First-principles data

## ZrTa3O6 [R-3]
BLYP results
remark: doubtful: it includes the strain energy of another functional's geometry
formation energy: -2.76 eV/atom

## TlInPbBr<sub>2</sub>I<sub>2</sub> [Cm, #8]
PBEsol results
mean electronic relative permittivity: 6.698
long-wavelength refractive index (mean over directions): 2.588

## wurtzite ZnO [P6<sub>3</sub>mc, #186], +1.8% [1-100]/[11-20] shear strain
r2SCANh results
calculated smallest direct gap: 2.090 eV
experiment: unstrained ZnO (P63mc): band gap 3.2 eV (300 K)

## CaSrSi [F-43m, #216]
r²SCAN results
formation energy: -0.48 eV/atom

## MoMn<sub>2</sub>O<sub>6</sub> [P-31m, #162]
r2SCAN+rVV10 results
volume: 9.8 Å³/atom

## ScNi<sub>4</sub>Ga [Cmmm, #65]
r²SCAN results
remark: without LO-TO splitting
highest zone-center phonon: 363 cm-1

## AgGa<sub>2</sub>Ge [P4/mmm, #123]
PBEsol+D3(BJ) results
density of states within about 0.2 eV of the Fermi level: 0.346 states/eV per atom

## Na<sub>2</sub>AgAuSe<sub>2</sub> [P-6m2, #187], cell parameters taken from Na<sub>2</sub>AgAuTe<sub>2</sub>
WC results
density of states within about 0.2 eV of the Fermi level: 0.053 states/eV per atom